Q: What does r2SCAN give for Lu on ZnSe(001)?
A: The areal energy density of the interface is -2.99 J/m².

Q: What does r2SCAN give for the SiGe(110)–La2Ni3 interface?
A: The areal energy density of the interface is -1.14 J/m².